formula  space group  case  method  result
ZrCrFe  No. 12  -  r2SCAN with spin–orbit coupling  magnetocrystalline anisotropy constant 0.33 MJ/m³; MCA energy 0.048 meV per magnetic atom; magnetocrystalline anisotropy field μ₀H_A 1.9 T; magnetic hardness parameter 1.44; theoretical maximum energy product 40 kJ/m³
Y$_3$IrPtAgIn$_3$  No. 174  Mössbauer signal from 193Ir nuclei  r2SCAN  iridium quadrupole splitting Δ 6.42 mm/s; V$_{zz}$ at the Ir nucleus 41.6 ×10²¹ V/m²; Ir quadrupolar asymmetry parameter η$_Q$ 0.00